3C-SiC:NV⁻ (2.2% C-13, 1% Si-29) at an applied strain of (+1.5, −0.5, 0)% by PBE (216 sites) and PyCCE → nuclear memories per centre 0.397, Ramsey time T2* 1.61 µs, Hahn-echo time T2 1.68 ms